DFT results

G₀W₀@r2SCAN + r2SCAN relaxation energies run on bixbyite yttria, Bi_Y center, 8a site, CN = 6 (O), d_avg = 2.28 Å (remark: spin-orbit coupling matters here, and is left out; the host's gap may be too narrow; not converged with the cell's size; not checked against measurements) finished: trap level Et − Ev (0/2+) = 1.89 eV, trap level Et − Ev (2-/0) = 5.01 eV
r2SCAN+rVV10 run on clean Cu(111), methoxo(methyl)bis(methylcyclopentadienyl)hafnium adsorbed on a full inhibitor layer of acetylacetone (enol) (bound by Hacac → C5H7O2* + ½ H2; 2.7 per nm²), surface cell area 1.48 nm² (remark: not checked against measurements; the inhibitors move aside, over an unknown barrier) finished: energy of molecular adsorption, with negative values meaning bound = -0.68 eV
HSE06 run on an O vacancy near the interface of amorphous Al2O3 on amorphous SiO2, 5.2 Å into the amorphous Al2O3 from interface 1, total charge +1, reaction: H in the O vacancy → the vacancy + H on a nearby anion (remark: one path at one site in one model; the products have a lower arrangement; not checked against measurements) finished: reverse activation energy = 0.38 eV, reaction energy ΔEr (EFS − EIS) = 2.80 eV
rev-vdW-DF2 run on NH3 adsorbed on Ru(0001) precovered with 1.9 chd per nm², 1.59 nm² cell, chd: 1,3-cyclohexadiene finished: net adsorbate charge (Bader partitioning of the electron density) = 0.10 e, work function shift upon adsorption = -0.17 eV, maximum harmonic vibrational wavenumber of the adsorbate = 3420 1/cm
r2SCAN + transition-state theory with r2SCAN vibrations run on the Al adatom on fcc Al(331), ideal cut (remark: this method missed its lab check) finished: log10 of the single-defect diffusivity in the [-110] direction in cm² s⁻¹ at 300 °C = -6.3, base-10 logarithm of the surface mass-transport coefficient δD in cm³ s⁻¹ in the [-110] direction at 100 °C = -20.3, base-10 logarithm of the surface mass-transport coefficient δD in cm³ s⁻¹ in the [-110] direction at 300 °C = -16.7, base-10 logarithm of the surface mass-transport coefficient δD in cm³ s⁻¹ in the [-110] direction at 400 °C = -15.7
rev-vdW-DF2 run on NH2* → NH* + H* step on the Si-terminated RhSi(011) slab (MnP prototype, axes b < a < c) finished: length of the breaking N-H bond in the transition state = 1.60 Å, magnitude of the imaginary frequency at the transition state in the rigid-slab approximation = 1051 1/cm, q_Bader(ads) at the TS = -0.91 e, ZPE correction to the forward barrier = -0.19 eV
PBEsol on r2SCAN+rVV10 geometries run on anatase TiO2 with 1 Lu for Ti and 1 interstitial H in 8 formula units, lowest arrangement found, stress-free, space group Cm, the ideal anatase cell's axes a ≤ b (remark: not checked against measurements) finished: average BEC of Ti along a = 6.06 e, mean titanium dynamical effective charge along the b axis = 6.31 e, average Born effective charge of Ti along the c axis = 5.47 e, average BEC of Lu along a = 3.74 e, mean lutetium dynamical effective charge along the b axis = 4.19 e, average Born effective charge of Lu along the c axis = 4.13 e
RPBE ΔSCF on r2SCAN+rVV10 geometries run on clean W(110), surface W atom (bonded to H and 10 W, and to N and C of the adsorbate; 0.2 Å above the adsorbate-free surface's top heavy atom; one of 2 alike) beside reacted Ti(NMe2)4 (split into C8H23N4Ti (on W) and H (on W)), at a coverage of 0.88/nm² (remark: its lab check passed, but had no case like this; other products may be lower) finished: binding energy Eb of the tungsten 4f7/2 level with respect to the Fermi energy after calibration to one experimental line = 31.52 eV, binding energy offset of the tungsten 4f7/2 photoemission peak from the substrate's own peak = 0.13 eV
DD-r2SCAN run on aluminum nitride, O_N-Li_Al pair, ground-state configuration in each charge state (remark: not checked against measurements) finished: trap level Et − Ev (-/0) = 1.76 eV, pressure coefficient of ε(0/-1) − EV = -2 meV/GPa, rate of change with pressure of EC − ET for the (0/-1) level = 46 meV/GPa
r2SCAN+rVV10 run on otherwise H-covered 4H-SiC(0001), reaction CH3Cl(g) → CH3* + Cl* (dissociative adsorption) at two neighbouring top atoms (bare Si and bare Si), 0.98 nm² cell (remark: its electronic state is in doubt) finished: ZPE correction to the apparent activation barrier, measured from the separated reactants = -0.03 eV, zero-point energy correction to the adsorption energy before reaction = 0.03 eV, change in zero-point energy from the separated reactants to the product = 0.06 eV
r2SCAN+rVV10 run on rutile-phase TiO2, (111) film strained 50% of the way to the lattice of SnO2, space group Cc, the ideal rutile cell's axes a ≤ b (remark: not checked against measurements; the cell is polar, so this may be a frozen ferroelectric's response; undoped rutile TiO2 comes out much too soft) finished: ionic polarization calculated from formal charges = 14.9 μC/cm²
LC-ωPBE-D3(BJ)/SMD//B3LYP-D4 run on aqueous Ge-Ge hydrolysis in SiGe modeled as the Ge(GeH3)(SiH3)(OH)-GeH3 cluster, model with 3 extra explicit waters, reacting directly in pure water without forming an adduct (remark: this method missed its lab check; ωB97M-V's barriers for Ge and SiGe are far above those from measured etch rates) finished: maximum Gibbs energy rise from the reactants or any minimum to a later transition state at 25 °C = 158.0 kJ/mol, log10 of the reaction rate per bond in 1/s from the Eyring equation for pure water at 25 °C = -14.9
harmonic transition-state theory on optB88-vdW//rev-vdW-DF2 run on H abstraction from adsorbed cyclo[C(CH2CH3)(SiH3)CHCHCHCH] giving adsorbed cyclo[C(CH2CH3)(SiH2)CHCHCHCH] and adsorbed H on Ni-terminated δ-Ni2Si(100) (b < a < c setting) (remark: the same calculation in rev-vdW-DF2 missed its lab check on barriers; it probably has a faster way to split) finished: base-10 logarithm of the forward reaction rate constant in s⁻¹ at 200 °C = 13.0, base-10 logarithm of the forward reaction rate constant in s⁻¹ at 300 °C = 13.1, base-10 logarithm of the forward reaction rate constant in s⁻¹ at 400 °C = 13.1, lg(k_rev/s⁻¹) at 300 °C, site-normalised, unit coverages = 12.3, log10 of the fraction of gas-phase collisions with the surface that lead to reaction at 300 °C = 0.0
HSE06 run on monoclinic (P21/c) Hf0.5Zr0.5O2 with La on 6.25% of the cation sites and Ta on 6.25% of the cation sites, stress-free, one quasi-random Hf14Zr14La2Ta2O64 cell finished: mean strain-clamped static permittivity, electronic plus ionic = 20.0, lowest principal static dielectric constant at constant strain = 16.5, intermediate principal static dielectric constant (strain-clamped) = 20.6, largest principal static relative permittivity ε^S = 22.8
HSE06 run on monoclinic (P21/c) ZrO2 with Te on 3.12% of the cation sites, stress-free, one quasi-random Zr31TeO64 cell finished: mean strain-clamped static permittivity, electronic plus ionic = 19.7, lowest principal static dielectric constant at constant strain = 16.8, intermediate principal static dielectric constant (strain-clamped) = 20.5, largest principal static relative permittivity ε^S = 21.9
HSE06 on r2SCAN geometries run on amorphous In2O3, O atom (bonded to 4 In at 2.05 to 2.20 Å), defect-free, quenched sample 1 (remark: such values missed their lab check; a learned potential made the glass) finished: C_Q(¹⁷O) = 3.15 MHz